First-principles data

1. gallium molybdenum nitride (Ga15MoN16) (Cm, no. 8): r2SCAN theoretical band gap 0.00 eV
2. Mg4ThN4 (P2/c): r2SCAN theoretical band gap 2.52 eV
3. Bi4AuMo2ReO16 (P2, no. 3): r2SCAN theoretical band gap 0.00 eV
4. gold aluminum telluride (AuAlTe2) (Ibam, no. 72): HSE06 theoretical band gap 1.43 eV
5. Ca23HgSb8(BO3)8 (P3m1, no. 156): r²SCANh theoretical band gap 1.28 eV
6. scandium niobium oxide (ScNb3O6) (P6_322, no. 182): TASK theoretical band gap 1.51 eV
7. ordered In0.5Ga0.5F2 (Cc, no. 9): DD-r²SCANH with spin-orbit coupling theoretical band gap 3.95 eV
8. LiNbSeS (P6_3mc, no. 186): HSE06 theoretical band gap 1.06 eV
9. W12Te2Se11S11 (P31m, no. 157): DD-RSH-CAM with spin-orbit coupling theoretical band gap 1.01 eV
10. LuYO2(O2) (Cm, no. 8): G0W0 with spin-orbit coupling theoretical band gap 6.36 eV
11. In4Si3P3N13 (P-43n, no. 218): HSE06 theoretical band gap 3.15 eV
12. YIrAl2 intermetallic (Cmcm, no. 63): r2SCAN theoretical band gap 0.00 eV
13. cobalt gallium aluminum oxide (CoGaAl2O6) (P2/c, no. 13): r2SCAN theoretical band gap 1.44 eV
14. Sr19Ga2Sn19O40 (C2): HSE06+D3 theoretical band gap 0.41 eV
15. La4AgCu3O4Se4 (P-42m, no. 111): HSE06 theoretical band gap 2.49 eV
16. BiCu2SbS4 (Cm, no. 8): HSE06 theoretical band gap 1.40 eV